tetragonal Sc3CoPt2 (space group P4/mmm, #123), at 12 GPa
functional: r2SCAN
density of states within about 0.2 eV of the Fermi level: 0.378 states/eV per atom
spin polarisation near the Fermi level: 26.94 %

tetragonal LaFeSi3 (space group I4mm, #107), -4.5% uniaxial strain along [110]
functional: r2SCAN
remark: doubtful
energy relative to the unstrained cell: 21.68 meV/atom